Relaxed structures from a DFT study of the etch step (*N)2(*NH)Si(NH2) + HCl(g) → (*N)2SiCl(NH2)···*NH2 (HCl adding across the Si-N back bond (to *NH)) on amorphous Si3N4 with 4.3 NH2 and 4.3 NH per nm²

They can include metastable forms, forms that only their symmetry keeps from distorting, and reference structures, such as a clean host or a free molecule. Many lattices were held, and may come from another functional. Learned potentials proposed many of the starting structures, and made any amorphous part.

A slab (1 Cl, 29 H, 46 N and 31 Si atoms), relaxed in r2SCAN+rVV10 with the first 39 atoms held:
107
Lattice="10.7284 0 0 0.5929 10.8538 0 0 0 22.5" pbc="T T F"
H 2.188 4.547 6
H 5.754 2.33 6.18
H 10.494 4.261 6.169
H 3.997 7.335 6.398
H 6.981 8.052 6.418
H 3.483 2.948 6.589
H 6.258 10.457 6.727
H 5.228 4.859 6.786
Si 1.007 4.577 6.898
H 1.956 8.568 7.009
H 10.335 1.802 7.179
N 3.734 6.919 7.282
Si 5.192 1.868 7.478
N 3.711 2.662 7.536
N 8.811 6.255 7.483
H 2.967 10.382 7.474
N 5.474 0.144 7.553
H 8.732 0.884 7.606
H 11.187 8.916 7.608
N 0.959 6.191 7.706
Si 7.428 7.49 7.714
N 8.138 0.096 7.828
Si 4.791 5.75 7.882
Si 2.231 7.385 7.867
N 10.335 8.554 8.019
N 1.193 3.546 8.275
Si 10.277 6.88 8.401
N 3.258 10.443 8.433
Si 10.619 2.415 8.501
N 6.178 6.616 8.522
Si 6.697 0.455 8.707
N 6.376 2.136 8.839
Si 2.889 3.427 8.774
Si 9.291 9.658 8.783
Si 8.696 4.95 8.914
N 7.897 8.588 8.904
N 9.094 3.269 8.985
N 3.942 4.813 9.137
N 2.371 7.853 9.543
Si 2.209 0.771 9.626
N 0.485 1.072 9.58
Si 3.517 9.247 9.626
Si 7.54 2.997 9.781
N 9.814 5.951 9.772
N 7.286 4.706 9.921
N 3.055 2.228 10.005
N 5.036 8.659 10.066
Si 6.731 8.958 10.148
Si 6.475 6.21 10.213
N 7.023 10.67 10.306
N 9.581 10.423 10.417
Si 3.981 5.038 10.845
N 3.31 10.505 10.83
Si 10.524 0.104 10.96
Si 1.946 7.008 11.108
N 7.172 7.574 11.118
N 8.13 2.15 11.183
Si 7.726 0.425 11.258
N 2.347 5.29 11.292
N 5.069 6.252 11.254
Si 10.026 5.635 11.414
Si 3.643 2.376 11.646
N 4.653 3.697 11.606
Si 4.683 7.895 11.632
N 10.589 4.015 11.689
N 11.089 6.919 11.822
N 0.848 9.514 11.774
Si 9.573 2.656 12.144
N 3.021 7.915 12.151
N 10.542 1.228 12.302
Si 4.217 10.571 12.306
N 4.558 1.121 12.384
H 5.253 3.817 12.42
Si 1.464 4.177 12.358
N 8.656 5.762 12.42
N 2.211 2.624 12.602
N 5.227 9.207 12.622
Si 7.84 7.229 12.655
Si 10.62 8.354 12.667
N 7.254 0.284 12.937
Si 2.097 9.219 12.935
H 8.489 5.01 13.079
N 8.985 8.419 13.081
Si 1.285 1.306 13.316
H 8.589 9.32 13.341
N 2.857 10.689 13.392
Si 5.863 1.172 13.49
H 8.033 0.438 13.577
H 5.492 9.026 13.584
N 9.076 3.11 13.761
H 7.159 3.113 13.882
H 6.036 6.332 13.906
N 6.703 7.092 13.944
N 6.195 2.778 13.97
N 1.286 4.782 13.983
H 1.026 5.761 14.042
N 0.953 8.576 14.027
H 9.766 3.749 14.157
H 9.02 2.331 14.411
H 2.102 4.629 14.565
H 1.093 7.959 14.811
N 0.837 1.621 14.941
H 5.806 3.056 14.861
H 7.067 7.193 14.882
H 0.753 2.589 15.225
Cl 5.263 0.213 15.255
H 1.369 1.098 15.622
